First-principles data

Formula & Symmetry & Case & Theory & Result \\
\hline
SrPdF$_4$ (strontium palladium fluoride) & I4/mcm & - & r2SCAN+rVV10 & volume 14.9 Å³/atom \\
CeFeCo & Imma & - & r2SCAN & bulk modulus 98 GPa \\
SnB$_2$O$_3$F$_2$ & P31m & - & derived from HSE06, and from the study of doping limits (r2SCAN+rVV10, against HSE06's band edges) & span between the two doping limits 2.35 eV \\
momoiite (Mn$_3$V$_2$Si$_3$O$_{12}$) & - & neutral O vacancy, O-rich conditions & r2SCAN+U & formation energy 5.88 eV \\